Simulation summary

monoclinic HfO₂ (P2₁/c), Wᵢ defect, charge +1, spin 1/2, about C1 symmetry, nucleus: Hf with 7 O at 2.04 to 2.26 Å, 4.94 Å from the atom with the most spin
functional: DFT-HSE06
remark: hardly checked against measurements for such a metal; the isotropic part lacks core polarization
Hf-177 isotropic HFCC: 18.1 MHz
¹⁷⁷Hf anisotropic hyperfine parameter b (A∥ = a + 2b): 1.01 MHz